DFT results

Cu5Ni2Co (Pm), neutral Ni vacancy (V_Ni) (next to 1 Co, 7 Cu and 4 Ni), supercell size: 32 atoms, reference: pure elements | DFT (PBEsol) | formation energy E_f: 1.48 eV
SnGa3Au4Ca2 (P-4m2), neutral Ca vacancy (V_Ca), supercell size: 30 atoms, reference: pure elements | r²SCAN+SOC | formation energy E_f: 3.28 eV
Mg4BaGe3 (P4/mmm), neutral Ba self-interstitial (Ba_i), supercell size: 32 atoms, reference: pure elements | DFT (PBEsol) | formation energy E_f: 1.79 eV
BiK3As6Se12 (P-3), neutral K vacancy (V_K) (12-fold site), supercell size: 44 atoms, reference: pure elements | HSE06 hybrid DFT (remark: doubtful: it includes the strain energy of another functional's geometry) | formation energy E_f: 3.64 eV
Ru2LaGeN (Cmcm), neutral Ge vacancy (V_Ge), supercell size: 30 atoms, reference: pure elements | r2SCAN meta-GGA | formation energy E_f: 3.74 eV
In3AgAu12 (Amm2), neutral Ag on the In site (Ag_In) (site 1 of 2), supercell size: 32 atoms, reference: pure elements | r2SCAN meta-GGA | formation energy E_f: 0.38 eV
Rh2LaSrN2 (P-4m2), neutral N vacancy (V_N), supercell size: 24 atoms, reference: pure elements | r²SCAN-L (remark: doubtful: it includes the strain energy of another functional's geometry) | formation energy E_f: 2.93 eV
Ag2KSbSe4 (I-42m), neutral Ag vacancy (V_Ag), supercell size: 32 atoms, reference: pure elements | DFT (PBEsol) | formation energy E_f: 0.28 eV
BiIn3Ag2 (Fmm2), neutral Bi on the In site (Bi_In) (next to 4 Ag, 3 Bi and 8 In), supercell size: 36 atoms, reference: pure elements | r²SCAN+rVV10 | formation energy E_f: 0.42 eV
Sr2TaNbO6 (P4/mmm), neutral Ta vacancy, 40-atom cell, from the pure elements | PET-OMat-S (machine-learned potential) | formation energy E_f: 1.23 eV
IrLi3O4 (P-1), neutral O vacancy (V_O) (next to 1 Ir and 5 Li), supercell size: 32 atoms, reference: pure elements | LAK (remark: doubtful: it includes the strain energy of another functional's geometry) | formation energy E_f: 3.70 eV
CdPb2Se3 (P-3m1), neutral Se vacancy (V_Se) (next to 6 Pb), supercell size: 24 atoms, reference: pure elements | HSE06 hybrid DFT | formation energy E_f: 2.36 eV
Au2PtY (I-4m2), neutral Au vacancy (V_Au) (site 2 of 2), supercell size: 36 atoms, reference: pure elements | r²SCAN+SOC (remark: doubtful: it includes the strain energy of another functional's geometry) | formation energy E_f: 1.15 eV
ordered GaP0.375As0.625 (R3m), neutral P on the Ga site (P_Ga) (site 5 of 8), supercell size: 48 atoms, reference: pure elements | r2SCAN meta-GGA | formation energy E_f: 3.04 eV
Al2Ir2Fe2MnTi (P-4m2), neutral Ti vacancy (V_Ti), supercell size: 32 atoms, reference: pure elements | PET-OMat-S (machine-learned potential) | formation energy E_f: 4.12 eV
Ga7InP5As3 (Cm), neutral As vacancy (V_As) (site 1 of 3), supercell size: 32 atoms, reference: pure elements | DFT-LDA (remark: doubtful: it includes the strain energy of another functional's geometry) | formation energy E_f: 3.24 eV
VTi2O6 (P42/mnm), neutral O vacancy (Vac_O) (site 1 of 2), supercell size: 36 atoms, reference: pure elements | r2SCAN meta-GGA (remark: doubtful: it includes the strain energy of another functional's geometry) | formation energy E_f: 3.49 eV
Ni2TaHf3 (Fmm2), neutral Ni on the Hf site (Ni_Hf) (next to 7 Hf, 4 Ni and 4 Ta), supercell size: 36 atoms, reference: pure elements | DFT (PBEsol) | formation energy E_f: 0.20 eV
CuMgSi (P31m), neutral Si vacancy (V_Si) (next to 6 Cu and 3 Mg), supercell size: 27 atoms, reference: pure elements | DFT (PBEsol) | formation energy E_f: 0.44 eV
Rh4SrP3 (P4/mmm), neutral Sr vacancy (V_Sr), supercell size: 32 atoms, reference: pure elements | r²SCAN+SOC (remark: doubtful: it includes the strain energy of another functional's geometry) | formation energy E_f: 3.26 eV
AlLa2Si2 (P4/mbm), neutral Al vacancy (V_Al), supercell size: 30 atoms, reference: pure elements | PET-OMAD-S (machine-learned potential) | formation energy E_f: 1.31 eV
ZrCaN2 (R-3m), neutral N vacancy (V_N), supercell size: 28 atoms, reference: pure elements | r²SCAN+D3(BJ)-ATM | formation energy E_f: 3.92 eV
TiTa2Ru6Al3 (P-3m1), neutral Ta vacancy, 36-atom cell, from the pure elements | MACE-MPA-0 (machine-learned potential) | formation energy E_f: 4.53 eV
Zn5YMg7 (Cm), neutral Zn on the Mg site (Zn_Mg) (next to 7 Mg, 1 Y and 6 Zn), supercell size: 26 atoms, reference: pure elements | r²SCAN+rVV10 | formation energy E_f: 0.18 eV
AgCoBa2N (P4/mmm), neutral Ag vacancy (V_Ag), supercell size: 30 atoms, reference: pure elements | HSE06 hybrid DFT (remark: doubtful: it includes the strain energy of another functional's geometry) | formation energy E_f: 0.22 eV
PbCd3Se2Te2 (Pm), neutral Te-on-Pb antisite, 32-atom cell, from the pure elements | r2SCAN meta-GGA | formation energy E_f: 2.07 eV
Ca4Cu (P-1), neutral Ca vacancy (10-fold site), 30-atom cell, Cu-rich | DFT (PBEsol) (remark: doubtful: a label or description may not fit the structure that was computed) | formation energy E_f: 0.74 eV
AuLaS2 (Pmma), neutral Au vacancy (V_Au), supercell size: 32 atoms, reference: pure elements | MACE-MPA-0 (machine-learned potential) | formation energy E_f: 0.79 eV
GeS, neutral Ge vacancy in a sheet, 32-atom cell, Ge-rich | optPBE-vdW (remark: doubtful: it includes the strain energy of another functional's geometry) | formation energy E_f: 2.15 eV
Pt5Se8Te2 (P3m1), neutral Pt vacancy (site 1 of 5), 45-atom cell, from the pure elements | HSE06+D3(BJ) (remark: doubtful: it includes the strain energy of another functional's geometry) | formation energy E_f: 3.85 eV
Fe7Ti (Im-3m), neutral Fe vacancy (V_Fe) (next to 8 Fe), in the titanium-rich limit, using a cell of 32 atoms | DFT (PBEsol) (remark: doubtful) | formation energy E_f: 2.77 eV
Bi3Au3Ba (P63/m), neutral Au vacancy (V_Au), supercell size: 28 atoms, reference: pure elements | r²SCAN+D3(BJ)-ATM (remark: doubtful: it includes the strain energy of another functional's geometry) | formation energy E_f: 0.68 eV